Formula & Symmetry & Functional & Result \\
\hline
BaAu2Zn2In & P-3m1 & r²SCAN & Au quadrupolar coupling constant C$_Q$ (absolute value) 189 MHz; highest Au NQR frequency 94.3 MHz \\
SrCa3Zn & P21/m & r²SCAN & Zn quadrupolar coupling constant C$_Q$ (absolute value) 6.93 MHz; highest Zn NQR frequency 1.85 MHz \\
Na$_2$O$_6$OsTl$_3$ & C2/m & r²SCAN & Os quadrupolar coupling constant C$_Q$ (absolute value) 222 MHz; highest Os NQR frequency 126 MHz \\
NbAuBi & I4/mmm & r²SCAN & Au quadrupolar coupling constant C$_Q$ (absolute value) 47.8 MHz; highest Au NQR frequency 23.9 MHz \\
GaGe$_2$Pt$_7$ & I4/mmm & r²SCAN & Ge quadrupolar coupling constant C$_Q$ (absolute value) 0.946 MHz; highest Ge NQR frequency 0.158 MHz \\
Ir$_3$NiSb$_{12}$ & R$\bar{3}$ & r2SCAN+rVV10 & Ir quadrupolar coupling constant C$_Q$ (absolute value) 73.6 MHz; highest Ir NQR frequency 36.9 MHz \\
F$_9$HgNa$_2$Rb$_3$ & P$\bar{3}$m1 & r²SCAN & Hg quadrupolar coupling constant C$_Q$ (absolute value) 6.30 MHz; highest Hg NQR frequency 3.15 MHz \\
RbHgF5 & C2/m & r²SCAN & Hg quadrupolar coupling constant C$_Q$ (absolute value) 334 MHz; highest Hg NQR frequency 167 MHz \\
CuAuGa2Te4 & I-42m & r2SCAN+rVV10 & Au quadrupolar coupling constant C$_Q$ (absolute value) 17.3 MHz; highest Au NQR frequency 8.63 MHz \\
Al$_5$BaIr$_2$ & Immm & r²SCAN & Ir quadrupolar coupling constant C$_Q$ (absolute value) 130 MHz; highest Ir NQR frequency 65.3 MHz \\
GaIr$_2$MgSc$_4$ & R$\bar{3}$m & r²SCAN & Ir quadrupolar coupling constant C$_Q$ (absolute value) 22.7 MHz; highest Ir NQR frequency 11.4 MHz \\
Au$_2$Cs$_4$Te & I$\bar{4}$2d & r²SCAN & Au quadrupolar coupling constant C$_Q$ (absolute value) 23.6 MHz; highest Au NQR frequency 13.2 MHz \\
CrIr$_2$Ni$_5$ & Pbam & r²SCAN & Ir quadrupolar coupling constant C$_Q$ (absolute value) 101 MHz; highest Ir NQR frequency 56.7 MHz \\
AuF$_9$Li$_2$Rb$_3$ & P$\bar{3}$m1 & r²SCAN & Au quadrupolar coupling constant C$_Q$ (absolute value) 436 MHz; highest Au NQR frequency 218 MHz \\
BaHgSe$_4$Si & Ama2 & r2SCAN+rVV10 & Hg quadrupolar coupling constant C$_Q$ (absolute value) 217 MHz; highest Hg NQR frequency 112 MHz \\
YAgAu2Al2 & P-3m1 & r²SCAN & Au quadrupolar coupling constant C$_Q$ (absolute value) 143 MHz; highest Au NQR frequency 71.6 MHz \\